Calculated properties

Formula, Space group, Theory, Result
Zn4SSe2Te, Pmm2, Stillinger-Weber (force field), shear modulus (VRH average) 32.60 GPa; isotropic Young's modulus in the Voigt–Reuss–Hill (VRH) scheme 86.18 GPa; polycrystalline Poisson's ratio ν (Hill average) 0.322; polycrystalline longitudinal sound velocity 4.934 km s⁻¹; shear sound speed (polycrystalline) 2.530 km s⁻¹; elastic-constant Debye temperature TD 294.1 K
In₂SnBr₂I₂, "C2/m, No. 12", r2SCAN meta-GGA, atomic volume 38.1 Å^3/atom